* chalcopyrite-type ZnGeP2, (211) surface plane: DFT-r2SCAN surface energy 0.97 J/m²
* Mg3MnTe4 (I-42m), (001) surface plane: DFT-r2SCAN surface energy 0.51 J/m²
* Ta2V2C3 (C2/m), (101) surface plane: DFT-r2SCAN surface energy 2.32 J/m²
* Rb2TeSe4 (C2/m), (310) surface: r2SCAN+rVV10 surface energy 0.34 J/m²
* Ca3LaH8 (Pm-3m), (111) surface plane: DFT-r2SCAN surface energy 0.50 J/m²
* Sc2TeSe2 (C2/m), (131) surface: DFT-r2SCAN surface energy 0.41 J/m²
* Ag3(SeO4)F (P-43m), (211) surface plane: DFT-r2SCAN surface energy 0.41 J/m²
* Ba3HfTa4O15 (Pc), (100) surface plane: DFT-r2SCAN surface energy 1.10 J/m²
* Tm2NiSn6 (Cmmm), (130) surface plane, treated as non-magnetic: r2SCAN+rVV10 surface energy 1.05 J/m²
* Li2CaSiSe4 (I-42m), (101) surface: DFT-r2SCAN surface energy 0.43 J/m²
* Ru4Pt3 (I4/mmm), (001) surface plane: DFT-r2SCAN surface energy 1.77 J/m²
* ScIrO4 (P2_1/c), (001) surface plane: DFT-r2SCAN surface energy 1.33 J/m²
* HfZr2C2 (C2/c), (131) surface: DFT-r2SCAN surface energy 1.90 J/m²
* Na13Pb2 (P-1), (1-10) surface: DFT-r2SCAN surface energy 0.28 J/m²
* Lu3Mn4Ge4 (Immm), (011) surface plane: DFT-r2SCAN surface energy 1.28 J/m²
* half-Heusler ZrCoBi, (110) surface plane, treated as non-magnetic: r2SCAN+rVV10 surface energy 1.83 J/m²
* PaCl5 (C2/c), (010) surface plane: r2SCAN+rVV10 surface energy 0.10 J/m²
* P4O7Se (P21/c), (010) surface: r2SCAN+rVV10 surface energy 0.11 J/m²
* ScV2Ga4 (I4/mmm), (101) surface: DFT-r2SCAN surface energy 1.52 J/m²
* melilite-type Sr2MgSi2O7, (102) surface plane: DFT-r2SCAN (remark: perhaps lowered by a distortion) surface energy 1.15 J/m²
* Heusler Co2NbGa, (211) surface plane: DFT-r2SCAN surface energy 2.72 J/m²
* Cr5Al8 (R3m), (11-20) surface: DFT-r2SCAN surface energy 1.40 J/m²
* KSb2Se4 (P-1), (110) surface plane: DFT-r2SCAN surface energy 0.18 J/m²
* ScMoSi (Pnma), (101) surface: DFT-r2SCAN surface energy 1.94 J/m²